First-principles data

Compound  Symmetry  Case  Method  Remark  Result
Ni$_{2}$FeRhO$_{6}$  R3, No. 146  Pb-on-Rh substitution (Pb$_{Rh}$), site fraction 1/4  PBEsol+DMFT  -  highest long-lived on-site d-electron moment in the paramagnetic (PM) phase 4.565 μ_B; largest instantaneous d-electron local moment 4.618 μ_B
Mg$_{2}$CaS$_{3}$ (010) surface  Immm, No. 71  slab thickness = 5.4 Å  SCAN+rVV10  doubtful: it includes the strain energy of another functional's geometry  γ$_{surf}$ 0.52 J/m2